DFT results

Ti2Te in I4/mmm, tetragonal, (110) surface plane, 12.3 Å film | mBEEF | work function: 3.69 eV
Al3Pd7 in C2/m, monoclinic, (110) surface plane, 11.6 Å film | DFT-HSE06 | work function: 4.55 eV
IrSbP in P21/c, monoclinic, (001) surface plane, 5.8 Å film | TASK | work function: 4.55 eV
Al3Au2Ba in C2/m, monoclinic, (110) surface plane, 8.4 Å film | DFT-PBEsol | work function: 3.37 eV
MnCuSrSe3 in P21/m, monoclinic, (010) surface plane, 5.9 Å film | DFT-HSE06 | work function: 4.29 eV
ZrHfO in P3m1, trigonal, (11-20) surface plane, 4.8 Å film | DFT-HSE06 | work function: 3.21 eV
LaCaS2 in P4/mmm, tetragonal, (110) surface plane, 11.5 Å film | DFT-PBEsol | work function: 2.10 eV
AuPS2, neutral sulfur on the phosphorus site in a sheet, 32-atom cell | DFT-PBEsol (remark: doubtful) | work function: 5.13 eV
ScOsGe in P-62m, (10-10) surface, 12.0 Å film | mBEEF (remark: doubtful: the k-mesh, or the interpolation on it, may be too coarse) | work function: 4.20 eV
Sn2RhCa in Cmcm, orthorhombic, (001) surface plane, 7.5 Å film | DFT (LDA) | work function: 3.94 eV
Ta3Al2 in P4/mbm, (100) surface, 17.3 Å film | DFT (LDA) | work function: 4.53 eV
Sn2GaIn6 in C2/m, monoclinic, (100) surface plane, 12.4 Å film | BEEF-vdW | work function: 4.23 eV
Sn2ZnLu, (100)-oriented slab, about 8 Å thick | DFT (LDA) | work function: 4.16 eV
Ga4In5Zn in C2/m, monoclinic, (100) surface plane, 8.4 Å film | SG4 | work function: 3.90 eV
In5As2Sb3 in R-3m, rhombohedral, (11-20) surface plane, 4.1 Å film | DFT-PBEsol | work function: 4.50 eV
Co2AgAl in P-6m2, (11-20) surface, 6.7 Å film | DFT-r2SCAN | work function: 4.35 eV
GaCo2Ge in Fm-3m, cubic, (110) surface plane, 8.1 Å film | DFT-HSE06 (remark: doubtful) | work function: 4.28 eV
Sc2YN in R-3m, rhombohedral, (11-20) surface plane, 4.9 Å film | r2SCAN+D3(BJ)+SOC | work function: 3.12 eV
Mo5Ta3 in I4mm, tetragonal, (100) surface plane, 4.5 Å film | DFT-HSE06 | work function: 4.57 eV
GaCuZr in F-43m, cubic, (110) surface plane, 6.3 Å film | DFT-PBEsol | work function: 4.06 eV
NbRh3 in Pm-3m, (311) surface, 7.0 Å film | vdW-DF3-opt1 | work function: 4.59 eV
Fe4ZnGa in C2/m, (110) surface, 7.0 Å film | DFT-HSE06 | work function: 4.63 eV
Ru3NbGe2 in P4/mmm, tetragonal, (110) surface plane, 6.3 Å film | DFT-HSE06 | work function: 4.56 eV
PuI3 in Cmcm, orthorhombic, two-dimensional crystal, 2 layers | optPBE-vdW (remark: doubtful) | work function: 5.52 eV
Ag2PdF5 in C2/c, monoclinic, (100) surface plane, 10.0 Å film | DFT-PBEsol | work function: 5.53 eV
MoW2Ta in Fm-3m, cubic, (110) surface plane, 6.7 Å film | DFT-HSE06 | work function: 4.82 eV
Fe5Pd7 in C2/m, (100) surface, 19.8 Å film | DFT (LDA) | work function: 4.47 eV
WRh2O6 in P42/mnm, tetragonal, (001) surface plane, 13.5 Å film | BLYP | work function: 4.05 eV
AlRhCl6, nickel replacing rhodium in a sheet, 1 in 4 | DFT-PBEsol | work function: 6.52 eV
Ga2NiRuLa in P4/nmm, tetragonal, (100) surface plane, 4.3 Å film | DFT-PBEsol | work function: 3.15 eV
Hf5MoRu4 in P4/mmm, (101) surface, 12.6 Å film | vdW-DF-C09 | work function: 3.35 eV
LaIr4Ge6, (001) film, about 9 Å thick (on the ordered crystal's own axes), with Pb for the outermost Ge | DFT-PBEsol | work function: 4.09 eV